{"compound": "Rh/Rh(111), single adatom at a B-type step with alternating Rh and Ge edge atoms", "method": "r2SCAN+rVV10", "remark": "this method missed its lab check on metal adatoms; the adatom is metastable, as it's lower once it enters or rearranges the surface; the slab's magnetism may be an artefact; the added element's arrangement is assumed", "adsorption energy at the step's foot, from the free atom (negative if bound) [eV]": -5.042}
{"compound": "single Au adatom at a close-packed step on the Cu(100) surface", "method": "GGA-PBEsol", "remark": "the same calculation in r2SCAN+rVV10 missed its lab check on metal adatoms", "adsorption energy at the step's foot, from the free atom (negative if bound) [eV]": -4.022}
{"compound": "single Ru adatom at a B step (with a triangular microfacet) of Ru(0001), with W in every third edge site", "method": "r2SCAN+rVV10", "remark": "this method missed its lab check on metal adatoms; the slab's magnetism may be an artefact; the added element's arrangement is assumed", "adsorption energy at the step's foot, from the free atom (negative if bound) [eV]": -5.945}